Computed values

Formula; Space group; Case; Functional; Remark; Formation enthalpy [eV]
VSi2; I4/mmm; neutral V-on-Si antisite, 27-atom cell, V-rich; OFR2; doubtful: it includes the strain energy of another functional's geometry; 0.30
La2Pt3NiSi4; P-4m2; neutral Pt vacancy (4-fold site), 30-atom cell, from the pure elements; BEEF-vdW; doubtful: it includes the strain energy of another functional's geometry; 2.58
Mg2BeCdS4; R3m; neutral magnesium-on-beryllium antisite (site 1 of 2), supercell size: 64 atoms, reference: pure elements; BEEF-vdW; doubtful: it includes the strain energy of another functional's geometry; -1.35
ZrSc3N4; Pm-3m; neutral zirconium vacancy, supercell size: 32 atoms, reference: pure elements; rev-vdW-DF2; doubtful: it includes the strain energy of another functional's geometry; 6.00